Calculated properties

With PBEsol ΔSCF on r2SCAN+rVV10 geometries, we obtain for an Al atom (in C3H9Al, which has no bond to the surface; bonded to 3 C) of the adsorbed product of the step O-SiMe3* + Al2Me6 → O-Al2Me5* + SiMe4 (earlier: SiMe3(NMe2) binds at O-H and loses NMe2 as HNMe2) on hydroxylated (0001) surface of α-Al$_2$O$_3$ with a bridging OH density of 15.3 nm⁻² (adsorbed at a surface density of 0.73 × 10¹⁴ per cm²) (remark: its lab check passed, but had no case like this; its calibration, in a metal, may not carry over; the product may have lower forms) a core-level Al 2p3/2 binding energy (from the vacuum level of the adsorbate-free surface, calibrated to one measured line) of 77.17 eV.